Within DFT (PBEsol), lutetium at the yttrium position in delafossite YCuO₂ in R-3m (site fraction 1/7) is found to have an energy of substitution of 0.21 eV.
Gallium at the indium position in hexagonal Zr₅InPb₃ in P6₃/mcm (site fraction 1/4) was studied in hybrid DFT (HSE06), where its energy of substitution equals -1.01 eV.